ScGaAl2N4 (Pm), -1.5% biaxial strain in the (100) plane by r²SCAN -> energy relative to the unstrained cell 6.139 meV/atom, mean in-plane stress, positive in tension -5.578 GPa
gamma-Ge3N4, under uniaxial strain of +2% in the [001] direction by Hartree-Fock -> energy relative to the unstrained cell 4.399 meV/atom, uniaxial stress, positive in tension 7.293 GPa
PbSnSe2 (P4/mmm, No. 123), biaxial ε_∥ = +0.8%, (001) plane by PBEsol -> energy relative to the unstrained cell 1.538 meV/atom, mean in-plane stress, positive in tension 1.136 GPa
ordered Mg1.5Zn0.5SiO4 (Cm, No. 8), +3% strain along the [001] axis, no transverse cell relaxation by MACE-MPA-0 (machine-learned potential) -> energy relative to the unstrained cell 7.803 meV/atom, uniaxial stress, positive in tension 8.822 GPa
KPtO6I (P312, No. 149), biaxially strained by +1.5% in the (11-20) plane, cell otherwise fixed by MACE-MPA-0+D3(BJ) (machine-learned potential) -> energy relative to the unstrained cell 2.552 meV/atom, mean in-plane stress, positive in tension 1.679 GPa
Al2BAs3 (Imm2, No. 44), biaxial ε_∥ = +0.5%, (100) plane by r²SCAN -> energy relative to the unstrained cell 0.674 meV/atom, mean in-plane stress, positive in tension 1.088 GPa
chalcopyrite CuAlSe2, biaxial ε_∥ = -2%, (100) plane by SevenNet-0 (machine-learned potential) -> energy relative to the unstrained cell 3.872 meV/atom, mean in-plane stress, positive in tension -1.418 GPa
CuAlS2 (P63/mmc), +1.2% uniaxial strain along [11-20] by GAM -> energy relative to the unstrained cell 0.595 meV/atom, uniaxial stress, positive in tension 0.970 GPa
ilmenite NiTiO3 (R-3, No. 148), under uniaxial strain of -1% in the [0001] direction by rigid-ion Morse (force field) (remark: not the ground state) -> energy relative to the unstrained cell 0.834 meV/atom, uniaxial stress, positive in tension -2.575 GPa
YClBr2 (C2/m, No. 12), biaxially strained by +2.25% in the (001) plane, cell otherwise fixed by r2SCAN+D3(BJ) -> energy relative to the unstrained cell 4.125 meV/atom, mean in-plane stress, positive in tension 0.833 GPa
Cs2RbTlPd2S4 (Cm, No. 8), +2.25% shear deformation between [001] and [010] by PBEsol -> energy relative to the unstrained cell 1.023 meV/atom, shear stress 0.542 GPa
ordered Na0.5Li0.5TaS2 (P-3m1, No. 164), biaxial ε_∥ = -0.5%, (0001) plane by PBEsol -> energy relative to the unstrained cell 0.676 meV/atom, mean in-plane stress, positive in tension -1.149 GPa
Cu2HgSnSe2Te2 (Fmm2, No. 42), +1% strain along the [010] axis, no transverse cell relaxation by HSE06 -> energy relative to the unstrained cell 0.714 meV/atom, uniaxial stress, positive in tension 0.826 GPa
Sn3SeS5 (R3, No. 146), under uniaxial strain of -2.25% in the [11-20] direction by LDA -> energy relative to the unstrained cell 4.299 meV/atom, uniaxial stress, positive in tension -2.794 GPa
tetragonal AgGaS2, under uniaxial strain of -0.75% in the [001] direction by r²SCAN -> energy relative to the unstrained cell 0.120 meV/atom, uniaxial stress, positive in tension -0.243 GPa
pseudocubic Si3P4 (P-43m, No. 215), biaxially strained by +1.5% in the (110) plane, cell otherwise fixed by MACE-MPA-0+D3(BJ) (machine-learned potential) -> energy relative to the unstrained cell 5.132 meV/atom, mean in-plane stress, positive in tension 2.870 GPa